Calculated properties

compound; symmetry; functional; result
Ba1 Pa1 Rb1 Se4; No. 107; r2SCAN+rVV10; "density of states effective mass for electrons 9.7 m₀; effective DOS Nc (T = 300 K) 7.5e+20 cm^-3; energy of the next conduction band above the lowest one 0.00 eV; hole mass 0.75 m₀; hole DOS mass mdh 1.2 m₀; effective density of states in the valence band at 300 K 3.4e+19 cm^-3"
pyrite-type nickel diselenide; -; DFT-r2SCAN; "density of states effective mass for electrons 5.2 m₀; effective DOS Nc (T = 300 K) 3e+20 cm^-3; separation between the lowest conduction band and the next one of the same spin 0.00 eV; hole mass 1.4 m₀; hole DOS mass mdh 2.1 m₀; effective density of states in the valence band at 300 K 7.9e+19 cm^-3"
Cr1 La1 S3; No. 62; DFT-r2SCAN; "density of states effective mass for electrons 0.61 m₀; effective DOS Nc (T = 300 K) 1.2e+19 cm^-3; separation between the lowest conduction band and the next one of the same spin 0.31 eV; hole mass 0.53 m₀; hole DOS mass mdh 0.59 m₀; effective density of states in the valence band at 300 K 1.1e+19 cm^-3"
Cs4Ag2AsP; Amm2; r2SCAN+rVV10; "density of states effective mass for electrons 0.69 m₀; effective DOS Nc (T = 300 K) 1.5e+19 cm^-3; energy of the next conduction band above the lowest one 0.48 eV; hole mass 1.6 m₀; hole DOS mass mdh 1.5 m₀; effective density of states in the valence band at 300 K 4.7e+19 cm^-3"
H7 K4 O18 P4 Ru2; No. 14; DFT-r2SCAN; "density of states effective mass for electrons 16 m₀; effective DOS Nc (T = 300 K) 1.6e+21 cm^-3; separation between the lowest conduction band and the next one of the same spin 0.00 eV; spin splitting between the conduction band edges 1.53 eV; hole DOS mass mdh 16 m₀; effective density of states in the valence band at 300 K 1.6e+21 cm^-3"
Na1 Nb1 S2; No. 194; DFT-r2SCAN; "density of states effective mass for electrons 2.2 m₀; effective DOS Nc (T = 300 K) 8e+19 cm^-3; energy of the next conduction band above the lowest one 0.56 eV; hole mass 0.66 m₀; hole DOS mass mdh 0.66 m₀; effective density of states in the valence band at 300 K 1.3e+19 cm^-3"
F7 Na1 Np2; No. 12; DFT-r2SCAN; "density of states effective mass for electrons 17 m₀; effective DOS Nc (T = 300 K) 1.8e+21 cm^-3; separation between the lowest conduction band and the next one of the same spin 0.13 eV; hole DOS mass mdh 22 m₀; effective density of states in the valence band at 300 K 2.6e+21 cm^-3; ΔE to next VB (same spin) 0.10 eV"
Fe13 O15; No. 2; r2SCAN+U; "density of states effective mass for electrons 20 m₀; effective DOS Nc (T = 300 K) 2.2e+21 cm^-3; separation between the lowest conduction band and the next one of the same spin 0.00 eV; hole DOS mass mdh 24 m₀; effective density of states in the valence band at 300 K 3e+21 cm^-3; ΔE to next VB (same spin) 0.00 eV"
Fr1 K2 Po4 Ta1; No. 121; r2SCAN+rVV10; "density of states effective mass for electrons 0.90 m₀; effective DOS Nc (T = 300 K) 2.1e+19 cm^-3; energy of the next conduction band above the lowest one 0.01 eV; hole mass 0.71 m₀; hole DOS mass mdh 0.65 m₀; effective density of states in the valence band at 300 K 1.3e+19 cm^-3"
cristobalite-type boron arsenate; -; DFT-r2SCAN; "density of states effective mass for electrons 0.66 m₀; effective DOS Nc (T = 300 K) 1.3e+19 cm^-3; energy of the next conduction band above the lowest one 2.98 eV; hole mass 3.1 m₀; hole DOS mass mdh 8.8 m₀; effective density of states in the valence band at 300 K 6.6e+20 cm^-3"
CaMgHgF6; P42nm; DFT-r2SCAN; "density of states effective mass for electrons 0.70 m₀; effective DOS Nc (T = 300 K) 1.5e+19 cm^-3; energy of the next conduction band above the lowest one 0.72 eV; hole mass 2.6 m₀; hole DOS mass mdh 14 m₀; effective density of states in the valence band at 300 K 1.3e+21 cm^-3"
Ba2CmRuO6; No. 225; DFT-r2SCAN; "density of states effective mass for electrons 0.90 m₀; effective DOS Nc (T = 300 K) 2.2e+19 cm^-3; separation between the lowest conduction band and the next one of the same spin 0.84 eV; spin splitting between the conduction band edges 2.71 eV; hole mass 0.80 m₀; hole DOS mass mdh 1.6 m₀"